formula & case & method & remark & initial-state O 1s binding-energy shift (relative to its element's mean in the defect-free film) [eV] & initial-state O 1s binding-energy shift (relative to the same atom without the defect) [eV] \\
\hline
low-density amorphous InGaZnO$_4$ (5.24 g/cm³) & O atom (of a hydroxyl; neighbours Zn at 1.97 Å (which has 4 O), In at 2.22 Å (5 O), In at 2.46 Å (3 O); H at 0.975 Å; 0.97 Å from the defect) at interstitial H (charge -1; as a hydroxyl; nearest metals Zn at 2.5 Å, In at 2.5 Å, In at 2.6 Å, Zn at 2.6 Å and In at 3.6 Å) & r2SCAN meta-GGA & not checked against measurements; a learned potential made the glass; metals trap two of the electrons, and in HSE06 such forms are almost never as stable as charge +1; includes a lasting rearrangement of the glass; without the cell's charged background, about 0.2 eV higher per unit of positive charge; with the core hole its sign may differ & 0.66 & 0.98 \\